monolayer GaSe-type AlS on a polar monolayer of CuInP2S6, √3×√3 on 1×1 cells, rotated by 30°, the polar layer strained to fit, the polar layer's dipole towards GaSe-type AlS, which lies on its side with the Cu / optB86b-vdW (remark: not checked against measurements) / conduction band offset (GaSe-type AlS's edge minus the polar layer's): 0.095 eV / conduction band edge of GaSe-type AlS relative to the vacuum below the polar layer: -4.761 eV
Al$_{0.25}$Ga$_{0.75}$N coherently strained to GaN(0001), IF1, GaN(0001) Ga-face/Al$_{0.25}$Ga$_{0.75}$N / HSE06 (remark: the alloy is an ordered stand-in; not checked against measurements) / conduction band offset (CBM of Al0.25Ga0.75N less that of GaN): 0.29 eV
AlAs coherently strained to GaAs(001), the stack's interface 1 / HSE06 (remark: not checked against measurements) / conduction band offset (CBM of AlAs less that of GaAs): 0.22 eV
monolayer MoS2 on a polar monolayer of α-In2Se3, √7×√7 on 2×2 cells, rotated by 19°, the polar layer strained to fit, the polar layer's dipole towards MoS2, which lies on its fourfold side / r²SCAN+rVV10 (remark: not checked against measurements) / conduction band edge difference (MoS$_{2}$ minus polar layer): 0.191 eV / lowest conduction-band energy of MoS$_{2}$ referred to the vacuum on the polar-layer side of the heterostructure: -5.614 eV
a stack of pseudomorphic GaP on Si(001), interface 2 / r2SCAN (remark: not checked against measurements) / conduction band offset (CBM of GaP less that of Si): 0.36 eV
MoS$_{2}$ monolayer on a polar CuGaP$_{2}$Se$_{6}$ monolayer, 2×2 on 1×1, polar layer lattice-matched by strain and polarized toward MoS$_{2}$, contact on its copper side / rev-vdW-DF2 (remark: not checked against measurements) / conduction band edge difference (MoS$_{2}$ minus polar layer): 0.337 eV / lowest conduction-band energy of MoS$_{2}$ referred to the vacuum on the polar-layer side of the heterostructure: -4.575 eV
Al$_{0.5}$Ga$_{0.5}$N coherently strained to GaN(0001), IF1, GaN(0001) Ga-face/Al$_{0.5}$Ga$_{0.5}$N / HISS (remark: the alloy is an ordered stand-in; not checked against measurements) / conduction band offset (CBM of Al0.5Ga0.5N less that of GaN): 0.61 eV
stack of pseudomorphic Ge on Si(001), the stack's interface 1 / HISS (remark: not checked against measurements) / conduction band offset (CBM of Si less that of Ge): -0.29 eV
stack of pseudomorphic Si on Si0.75Ge0.25(001), the stack's interface 1 / TASK (remark: not checked against measurements) / conduction band offset (CBM of Si less that of Si0.75Ge0.25): -0.23 eV
PtS$_{2}$ monolayer on a polar CuInP$_{2}$S$_{6}$ monolayer, √3×√3 PtS$_{2}$ on the Cu side of the 1×1 polar layer, rotated 30°, polar layer strained to match and polarized toward the interface / HSE06 on r²SCAN+rVV10 geometries (remark: not checked against measurements) / conduction band edge difference (PtS$_{2}$ minus polar layer): -0.743 eV / lowest conduction-band energy of PtS$_{2}$ referred to the vacuum on the polar-layer side of the heterostructure: -4.866 eV
a stack of pseudomorphic Al0.25Ga0.75As on GaAs(001), interface 1 / HISS (remark: the alloy is an ordered stand-in; not checked against measurements) / conduction band offset (CBM of Al0.25Ga0.75As less that of GaAs): 0.18 eV
In$_{0.5}$Ga$_{0.5}$As coherently strained to InP(001), the stack's interface 1 / HSE06 (remark: the alloy is an ordered stand-in; not checked against measurements) / conduction band offset (CBM of InP less that of In0.5Ga0.5As): 0.34 eV
a stack of pseudomorphic In0.5Ga0.5P on GaAs(001), interface 1 / HISS (remark: the alloy is an ordered stand-in; not checked against measurements) / conduction band offset (CBM of In0.5Ga0.5P less that of GaAs): 0.14 eV
heterostructure of GaSe-type monolayer GaTe on polar monolayer α-In$_{2}$Se$_{3}$, 1×1 on 1×1 cells, the polar layer strained to fit, the polar layer's dipole towards GaSe-type GaTe, which lies on its fourfold side / r²SCAN+rVV10 (remark: not checked against measurements) / conduction band offset (GaSe-type GaTe's edge minus the polar layer's): 0.281 eV / conduction band edge of GaSe-type GaTe relative to the vacuum below the polar layer: -5.215 eV